formula; space group; system; functional; remark; result
baddeleyite-type HfO2; -; (S_O–H_i) defect complex, 3-fold Hf-coordinated O site, mean distance 2.08 Å, total magnetic moment 0 μB for q = +1 and 1 μB for q = 0; DD-r2SCAN + one-dimensional multiphonon theory with HSE06 coupling; "one charge is never the lowest (negative U); from an extrapolated curve; near or past the s-wave limit, so it only shows fast capture; such values missed their lab check badly, and real capture can be far faster"; direct multiphonon capture cross-section at 300 K (electron capture at charge +1) 1.2e-12 cm²
4H-SiC; P6_3mc, hexagonal; (Mg_Si–C_i) defect complex, quasi-cubic (k) Si site, total magnetic moment 1 μB for q = +1 and 0 μB for q = 0, metastable configuration for q = +1; DD-r2SCAN + one-dimensional multiphonon theory with HSE06 coupling; "from an extrapolated curve; near or past the s-wave limit, so it only shows fast capture; such values missed their lab check badly, and real capture can be far faster"; direct multiphonon capture cross-section at 300 K (hole capture at charge 0) 4.3e-14 cm²